Computed values

* Mg3BeS4 in R-3m: PET-MAD-S 1.6 (machine-learned potential) formation energy per atom -1.40 eV atom⁻¹
* KGaSnS4 in I-4, +0.75% biaxial strain in the (001) plane: DFT (r2SCAN) lowest ω_opt(Γ) (< 0 if imaginary) 73.11 1/cm, average ε∞ 4.403, polarization-averaged long-wavelength refractive index 2.098, ne − no -0.060
* TaMo3CN in Imm2: OFR2 density of states N(E) averaged over approximately EF ± 0.2 eV 0.400 states/eV per atom
* Ba2YS3 in P-3m1: DFT (r2SCAN) formation energy per atom -2.36 eV atom⁻¹
* TaZrC in P3m1, on the lattice of HfZrC: DFT (r2SCAN) calculated bandgap energy 0.00 eV
* CuAu-ordered AgInSe2: rMGGAC electron effective mass 0.13 m₀
* LiFeZr2O6 in R3: PBEsol+DMFT largest local d moment surviving at long times in the paramagnet 4.712 Bohr magnetons, max. instantaneous d moment 4.739 Bohr magnetons
* TaTiMo10 in P-1: HSE12s calculated bandgap energy 0.00 eV
* CuAl2SbSe2 in I-4m2: DFT (r2SCAN) lowest ω_opt(Γ) (< 0 if imaginary) 69.47 1/cm, κl,avg (300 K) 7.091 W m-1 K-1, lattice contribution to the thermal conductivity normal to the c axis at 300 K 8.180 W m-1 K-1, lattice thermal conductivity (κxx + κyy + κzz)/3 at 300 K with one isotope per element 7.163 W m-1 K-1
* Pb2Ge3S2Se3 in R3m, at 0.5 GPa: DFT-PBEsol unit-cell parameter a 3.986 angstrom, unit-cell parameter c 49.92 angstrom, theoretical density 6.768 g cm⁻³, mean NN distance 2.770 angstrom, average of the 6 shortest interatomic distances from the Pb site 2.987 angstrom
* KReCl6 in R-3: PET-OMat-S (machine-learned potential) (remark: doubtful: it relaxed to a cell whose proportions differ from the given one's by over 8%) lowest ω_opt(Γ) (< 0 if imaginary) 35.16 1/cm
* AgCuPS4 in I-4, -4.5% biaxial strain in the (001) plane, other dimensions held: DFT (LDA) density of states N(E) averaged over approximately EF ± 0.2 eV 0.771 states/eV per atom, energy relative to the unstrained structure 22.26 meV per atom, average in-plane stress (σxx + σyy)/2 (tensile > 0) -4.201 GPa
* Mg2Cl3Br in Pmm2: r2SCAN+D3(BJ) formation energy per atom -2.02 eV atom⁻¹
* RhB in P-6m2: PBEsol+DMFT largest local d moment surviving at long times in the paramagnet 0.007 Bohr magnetons, max. instantaneous d moment 1.276 Bohr magnetons, effective mass enhancement 1.066
* BaHfBi2 in R-3m: DFT (r2SCAN) lowest ω_opt(Γ) (< 0 if imaginary) 71.08 1/cm
* RhTe5 in Cmmm, at 1.5 GPa: DFT (LDA) calculated bandgap energy 0.00 eV
* ZnRuGa in Pmmm, on the lattice of MgRuGa: DFT (r2SCAN) (remark: without LO-TO splitting) highest-frequency Γ mode without LO–TO splitting 293 1/cm
* Mg4HgSe2Te3 in Imm2: DFT-PBEsol vt (polycrystal) 1.675 km/s, Debye temperature from elastic wave velocities 179.7 K
* ScCd2 in P6/mmm: DFT (r2SCAN) formation energy per atom -0.28 eV atom⁻¹
* Mg6CuGa in I4/mmm: DFT-PBEsol density of states N(E) averaged over approximately EF ± 0.2 eV 0.349 states/eV per atom
* CSi7 in Pm: hybrid DFT (HSE06) density of states N(E) averaged over approximately EF ± 0.2 eV 0.030 states/eV per atom
* Y10CuAu in I4/mmm: DFT (r2SCAN) theoretical density 5.340 g cm⁻³, mean NN distance 3.294 angstrom, unit-cell parameter a 5.003 angstrom, avg. 1NN shell distance (Y site) 3.546 angstrom
* Ta4Te5Se3 in Cm: r2SCAN+D3(BJ) mean interatomic distance between selenium and its 3 nearest neighbouring atoms 2.594 angstrom, mean interatomic distance between tellurium and its 3 nearest neighbouring atoms 2.787 angstrom
* Ca4AuCu in I422: DFT (r2SCAN) theoretical density 4.012 g cm⁻³, mean NN distance 3.131 angstrom, unit-cell parameter a 7.237 angstrom, unit-cell parameter c 6.652 angstrom, average of the 15 shortest interatomic distances from the Ca site 3.695 angstrom
* Sn3SSe5 in P3m1, on the lattice of Pt3SSe5: HSE06+D3(BJ) (remark: doubtful: it relaxed to a cell whose proportions differ from the given one's by over 8%) density of states N(E) averaged over approximately EF ± 0.2 eV 0.098 states/eV per atom
* CaLa2TiO6 in C2/m: MACE-MPA-0 (machine-learned potential) (remark: without LO-TO splitting) highest-frequency Γ mode without LO–TO splitting 662 1/cm
* Ba3TiSe5 in I4/mcm, on the lattice of Ba3SiSe5: DFT (r2SCAN) (remark: without LO-TO splitting) highest-frequency Γ mode without LO–TO splitting 378 1/cm
* In2Al3As4P in R3m: DFT-PBEsol (remark: without LO-TO splitting) highest-frequency Γ mode without LO–TO splitting 383 1/cm
* In2GaN3 in Imm2: hybrid DFT (HSE06) calculated direct band gap 1.053 eV
* Hf2Pt2Se7Te in Pm: r2SCAN+D3(BJ) mean atomic volume 23.8 Å^3/atom
* HfCoGe2 in P4/nmm, +3% biaxial strain in the (110) plane: DFT-PBEsol density of states N(E) averaged over approximately EF ± 0.2 eV 0.546 states/eV per atom, energy relative to the unstrained structure 24.78 meV per atom, average in-plane stress (σxx + σyy)/2 (tensile > 0) 8.118 GPa
* SrPtGa3 in I4mm, at 5 GPa: hybrid DFT (HSE06) mean atomic volume 19.5 Å^3/atom